[DFT-HSE06] CsRbMg2P2 (P4mm): crystallographic density Dx = 3.222 g cm⁻³, nearest-neighbor distance averaged over all atoms = 2.936 Å, mean bond length at the Cs site for 18-fold coordination = 4.001 Å, mean bond length at the Rb site for 18-fold coordination = 3.947 Å
[DFT-HSE06] Cs2MgBr4 (I4/mmm, #139): crystallographic density Dx = 3.846 g cm⁻³, nearest-neighbor distance averaged over all atoms = 2.975 Å, a-axis lattice constant = 5.441 Å, c-axis lattice parameter = 17.79 Å, avg. NN distance (Br) = 2.691 Å